## KH2P (space group P21/m)
PBE results
orientationally averaged effective hole mass (harmonic average): 0.735 m0
VRH shear modulus G: 3.90 GPa
modulus of elasticity (Hill average): 10.44 GPa
frequency of the highest optical mode at Γ in the computed cell: 2275 1/cm
ν (Hill average): 0.339
polycrystalline longitudinal sound velocity: 3.358 km s⁻¹

## In2TeSe (space group P63mc)
r2SCAN+D3(BJ) results
orientationally averaged effective hole mass (harmonic average): 0.184 m0

## NaAg2SbS4 (space group I-42m)
PBE+D3(BJ) results
orientationally averaged effective hole mass (harmonic average): 0.682 m0

## ordered SnS0.5Se1.5 (space group P2_1/m)
PBE+D3(BJ) results
remark: doubtful
orientationally averaged effective hole mass (harmonic average): 0.683 m0

## Al4 As1 O16 P3 (space group I-4)
PBE results
remark: doubtful
orientationally averaged effective hole mass (harmonic average): 6.830 m0

## ordered Hf0.8Zr0.2Se2 (space group C2/m), nanosheet, 1L
r2SCAN+D3(BJ) results
orientationally averaged effective hole mass (harmonic average): 0.199 m0

## Ag1 Cu6 K1 O4 (space group R-3m)
PW91 results
remark: doubtful
orientationally averaged effective hole mass (harmonic average): 0.787 m0

## 1T-tin diselenide (space group P-3m1), nanosheet, 3-layer
PBE+D3(BJ) results
orientationally averaged effective hole mass (harmonic average): 1.218 m0